First-principles data

Within PBE, a two-dimensional structure of hafnium zirconium sulfide Hf2Zr3S10 (-1.2% biaxial strain in its plane) (remark: without LO-TO splitting) is found to have a highest-frequency Γ mode without LO–TO splitting of 337 cm⁻¹.

In6S2Se3Te4 in Cm was studied in PBE+D3, where its ΔEf equals -0.46 eV atom⁻¹.

In experiments on MgY (Pm-3m), the bulk modulus is 42 GPa (Voigt average from measured stiffnesses). B2 MgY in Pm-3m was studied in LDA, where its bulk modulus K equals 47 GPa.

Within MACE-MPA-0 (machine-learned potential), the calcium chromium oxide Ca2CrO4 in I4/mmm is found to have a cell volume per atom of 12.2 Å3/atom.

Within GFN1-xTB (tight binding), W4S7Se in P3m1 (+0.8% biaxial strain in the (0001) plane) is found to have a cell volume per atom of 17.5 Å3/atom.

Within PBE+D3(BJ), Mo2SSe3 in P3m1 (+1% biaxial strain in the (0001) plane) is found to have a directional harmonic mean hole mass ⟨1/mh*⟩⁻¹ of 0.816 m_e, a strain energy Es of 2.748 meV per atom and a mean biaxial stress (tension positive) of 2.342 GPa.

Within SevenNet-l3i5 (machine-learned potential), Sc2GeSiO7 in Cm is found to have a cell volume per atom of 12.3 Å3/atom.

Within r²SCAN, VTaO4 in Cmc21 (at 10 GPa) is found to have a magnetic moment per atom of 0.33 Bohr magnetons per atom.